compound & symmetry & case & functional & remark & result & measured \\
\hline
SiSn & Ama2 & Ge substituting for Si (3-fold site), 1 in 16 & GGA-PBE & - & density of states within about 0.4 eV of the Fermi level 0.393 states/eV per atom & - \\
rock-salt CsCl(001) & Fm$\bar{3}$m, no. 225 & 13.8 Å film & GGA-PBE & - & ionization energy 5.8 eV & CsCl (Pm-3m): ionisation energy = 7.71 eV (photoelectric threshold) \\
orthorhombic FeCoNi & Imm2, no. 44 & neutral interstitial B atom (B$_\text{i}$), 27-atom cell & r2SCAN meta-GGA & - & density of states within about 0.4 eV of the Fermi level 0.767 states/eV per atom; spin polarisation near the Fermi level -62.55 %; net spin moment of the cell 43.2 μB; largest spin moment on one atom 2.784 μB & - \\
Cd3Se2S & Cmc21 & (010) surface, 7.4 Å film & r2SCAN meta-GGA & - & electron affinity 4.2 eV & - \\
monoclinic Sr$_2$CN$_2$Cl$_2$(010) & C2/m, no. 12 & 4.2 Å film & PET-OMat-S (machine-learned potential) & - & surface energy 0.4 J/m2 & - \\
corundum-type In2O3 & R-3c & (0001) surface, 9.6 Å film & GGA-PBEsol & doubtful: it includes the strain energy of another functional's geometry & surface energy 1.3 J/m2 & - \\
orthorhombic Ca$_2$AuAs & Immm, no. 71 & under -3% of biaxial strain in the (110) plane (on the ordered crystal's own axes) & GGA-PBEsol & - & lattice constant a 4.904 Å; lattice constant b 5.153 Å; lattice constant c 6.936 Å & - \\
monoclinic TiV$_2$TaO$_8$ & Pm, no. 6 & - & GGA-PBEsol & - & volume 11 Å³/atom & - \\
orthorhombic CuS$_2$(100) & Pnnm, no. 58 & 11.8 Å film & GGA-PBEsol & - & density of states within about 0.2 eV of the Fermi level 0.454 states/eV per atom & - \\
InGaSe2 & R3m & - & r2SCAN+SOC & - & hole mass (harmonic mean over directions) 0.199 m_e & - \\
hexagonal HfNbN$_2$ & P$\bar{6}$m2, no. 187 & - & GGA-PBEsol & - & volume 11 Å³/atom & - \\
monoclinic CoNi$_3$Si$_4$ & Pm, no. 6 & neutral Ni vacancy (V$_\text{Ni}$) (site 2 of 3), 32-atom cell & GGA-PBEsol & - & density of states within about 0.4 eV of the Fermi level 0.296 states/eV per atom & - \\